With r2SCAN+U, we obtain for Co4Fe8V3O18(PO4)3 [C2, #5] a volume per atom of 12 Å³ per atom.

Calculations on TiNb2O4 [P-1] with r2SCAN+U yield a volume per atom of 12 Å³ per atom.

Calculations on MoCu6 [P3] with r2SCAN yield a volume per atom of 12 Å³ per atom.

With r2SCAN+rVV10, we obtain for the magnesium indium telluride Mg2In2Te5 [R-3m, #166] (spin polarization neglected) a volume per atom of 32 Å³ per atom.